{"compound": "C₁₄H₂₂CuN₄", "space_group": "#2", "method": "r²SCAN+D3(BJ)-ATM", "remark": "doubtful", "average electron effective mass [m_e]": 5.26}
{"compound": "MgSn2O3", "space_group": "C2/m", "method": "r²SCAN+D3(BJ)", "remark": "doubtful", "average electron effective mass [m_e]": 0.66}
{"compound": "cubic perovskite BaSiO₃", "method": "MS2", "average electron effective mass [m_e]": 0.22}
{"compound": "Cl8 Pb1 Sr1 Zn2", "space_group": "#82", "method": "GGA-PBEsol", "remark": "doubtful", "average electron effective mass [m_e]": 1.10}
{"compound": "Ag1 Mo2 O8 Y1", "space_group": "#164", "method": "r²SCAN+rVV10", "remark": "doubtful", "average electron effective mass [m_e]": 2.07}
{"compound": "Gd1 H1 O1", "space_group": "#166", "system": "biaxially strained by +1.5% in the (0001) plane", "method": "GGA-PBEsol", "remark": "doubtful", "average electron effective mass [m_e]": 4.87}
{"compound": "Sr2SOCl2", "space_group": "C2", "method": "LDA", "average electron effective mass [m_e]": 0.79}
{"compound": "B2 Ge2 H12 N2", "space_group": "#14", "system": "pressurized to 1 GPa", "method": "r²SCAN+rVV10", "average electron effective mass [m_e]": 0.62}
{"compound": "Bi2 O4 Sr1", "space_group": "#12", "system": "biaxially strained by -2% in the (100) plane", "method": "BLYP+D3", "remark": "doubtful", "average electron effective mass [m_e]": 1.49}
{"compound": "Al2 Hf2 O7", "space_group": "#12", "method": "r²SCAN", "average electron effective mass [m_e]": 0.60}
{"compound": "Al1 As1 In2 P2", "space_group": "#8", "method": "GGA-PBEsol", "average electron effective mass [m_e]": 0.08}
{"compound": "Cd2 Se5 Zn3", "space_group": "#119", "method": "HSE", "average electron effective mass [m_e]": 0.12}